{"compound": "3R-InCuO2", "system": "-0.5% [0001] uniaxial strain", "method": "LDA+U", "computed energy gap [eV]": 0.49}
{"compound": "AlIn3P2Sb2", "space_group": "Pmm2", "method": "r²SCAN", "V/N [A^3/atom]": 28.7}
{"compound": "AuBa2P", "space_group": "Fm-3m", "method": "r²SCAN", "density [g/cm³]": 6.818, "mean distance to the closest neighbouring atom [Å]": 3.413, "unit-cell parameter a [Å]": 7.882, "average distance from the P site to its 8 nearest neighbors [Å]": 3.413}
{"compound": "AlAu3", "space_group": "P4/mmm", "method": "HSE", "computed energy gap [eV]": 0.00}
{"compound": "Sn4PbMgSe6", "space_group": "P2/m", "system": "+3.6% [001]/[010] shear strain", "method": "DFT-LDA", "E_strain [meV per atom]": 4.809, "shear stress [GPa]": 1.700}
{"compound": "HgMgSi2As3P", "space_group": "P1", "method": "DFT-LDA", "computed Eg^dir [eV]": 0.895}
{"compound": "Ga5Al3N8", "space_group": "R3m", "method": "HSE", "computed Eg^dir [eV]": 3.464}
{"compound": "Ta2Mo", "space_group": "P4/nmm", "method": "GAM", "lowest zone-center optical phonon frequency (negative if imaginary) [cm⁻¹]": 88.17}
{"compound": "PbZn3Se3Te", "space_group": "R3m", "method": "PET-OMAD-S (machine-learned potential)", "V/N [A^3/atom]": 27.1}
{"compound": "wurtzite BeO", "space_group": "P6_3mc", "system": "+3.6% [0001]/[1-100] shear strain", "observed": "unstrained BeO (P63mc): band gap 10.6 eV", "method": "GLLB-SC", "computed energy gap [eV]": 11.18}
{"compound": "GeSnSeTe", "space_group": "R-3m", "method": "GGA-PBEsol", "computed energy gap [eV]": 0.00}
{"compound": "PbTl2HgCl4", "space_group": "C2/m", "system": "-3% equibiaxial strain in (100), other strain components zero", "method": "GGA-PBEsol", "E_strain [meV per atom]": 9.686, "mean in-plane stress (negative in compression) [GPa]": -1.921}
{"compound": "Zn3MgSe3Te", "space_group": "P3m1", "method": "PBEsol+SOC", "computed energy gap [eV]": 0.24}
{"compound": "Sr2AuN", "space_group": "R-3m", "method": "HSE", "heat of formation [eV atom⁻¹]": -0.58}
{"compound": "WTiC2", "space_group": "R3m", "method": "GGA-PBEsol", "heat of formation [eV atom⁻¹]": -0.59}
{"compound": "Ga3AlAs2Sb2", "space_group": "Cmm2", "method": "WC", "remark": "doubtful: the gap is so narrow that the bands may be crossed or inverted", "computed energy gap [eV]": 0.12}